monoclinic SnMnSe4 in P2/m
functional: r2SCAN+rVV10
states at Fermi level with spin-orbit coupling: 0.12 per eV per atom

tetragonal SnPd2CaSb in P4/nmm
functional: DFT-r2SCAN
states at Fermi level with spin-orbit coupling: 0.48 per eV per atom